Task: estimate the r²SCAN with half a core hole result for an O atom (neighbours Ga at 1.89 Å (which has 4 O), Ga at 1.94 Å (4 O), Zn at 2.03 Å (4 O), Zn at 2.10 Å (5 O)) in low-density a-InGaZnO4 (ρ = 5.24 g/cm³) (sample 2, generated by quenching, no defect introduced, smeared by 1 eV, energy axis anchored to the peak position measured for ZnO) (remark: such values missed their lab check; a learned potential made the glass).
Answer: photon energy at which the O K-edge absorption cross section first reaches 0.25 Mb 533.30 eV, O K-edge absorption centroid position in the 528–548 eV window 539.16 eV, photon energy of the 1st of 2 absorption maxima at the oxygen K edge 536.1 eV and O K-edge XAS peak position (peak 2 of 2) 545.1 eV